{"compound": "ZnGaAlS₂O₂", "space_group": "#5", "system": "-1% biaxial strain parallel to (001)", "method": "HSE06", "lowest optical phonon at the zone centre (negative if imaginary) [cm⁻¹]": 109.1}
{"compound": "ordered Hf₀.₂Zr₀.₈S₀.₆Se₁.₄", "space_group": "#156", "method": "PET-OMat-S+D3(BJ) (machine-learned potential)", "elastic constant C44 [GPa]": 16.61, "Poisson's ratio (Hill average)": 0.225}
{"compound": "half-Heusler TiPtGe", "space_group": "F-43m", "system": "-1% uniaxial strain along [111]", "method": "PET-MAD-S 1.6+D3(BJ) (machine-learned potential)", "volume [Å³ per atom]": 17}
{"compound": "RhAu₂Zn₃", "space_group": "#123", "method": "r²SCAN", "density [g/cm³]": 12.93, "mean distance to the nearest neighbour [Å]": 2.658, "lattice constant a [Å]": 3.032, "lattice constant c [Å]": 9.680, "mean distance from the Au site to its 14 nearest neighbours [Å]": 2.898}
{"compound": "ordered YFe₂Si₁.₅Ge₀.₅", "space_group": "#38", "method": "PBEsol", "volume [Å³ per atom]": 15}
{"compound": "SnCSi₆", "space_group": "#111", "method": "r²SCAN", "shear modulus (Hill average) [GPa]": 62.63, "Young's modulus (Hill average) [GPa]": 155.3, "elastic constant C11 [GPa]": 167.4, "elastic constant C12 [GPa]": 70.21, "elastic constant C13 [GPa]": 66.10, "elastic constant C33 [GPa]": 155.8}
{"compound": "In5P2As3", "space_group": "R3m", "method": "r2SCAN+rVV10", "hole mass (harmonic mean over directions) [m_e]": 0.084}
{"compound": "ordered Al₀.₂₅Sc₀.₂₅In₀.₅N", "space_group": "#65", "method": "SCAN", "calculated smallest direct gap [eV]": 1.515}